Simulation summary

When a Ga atom (bonded to 4 O at 1.80 to 1.88 Å) in a-InGaZnO4 model prepared by cooling at 270 K/ps (non-defective cell, melt-quench realization 8) is calculated with r2SCAN (remark: such values missed their lab check; a learned potential made the glass), the ⁷¹Ga C_Q is -16.3 MHz and the asymmetry parameter η of the electric field gradient tensor is 0.71.